Computed values

Within DFT-r2SCAN, VAuZn (Cmcm) is found to have a magnitude of the Au quadrupole coupling constant of 212 MHz and a highest pure quadrupole resonance frequency of gold of 112 MHz. Iridium-193 Mössbauer spectra of Sr₃Sc₂IrO₉ (P-3m1) was studied in DFT-r2SCAN, where its iridium quadrupole splitting Δ equals 0.13 mm/s, its electric field gradient (EFG) V_zz at iridium nuclei equals 0.79 ×10²¹ V/m² and its EFG asymmetry parameter η at the Ir site equals 0.76. Gold-197 Mössbauer spectra of Mg₄Ag₂Au (R-3m) was studied in DFT-r2SCAN, where its gold quadrupole splitting Δ equals -0.02 mm/s. Within DFT-r2SCAN, Ti₈PtAu₃ (P4/mmm) is found to have an electric field gradient (EFG) V_zz at platinum nuclei of -21.9 ×10²¹ V/m² and an EFG asymmetry parameter η at the Pt site of 0.00.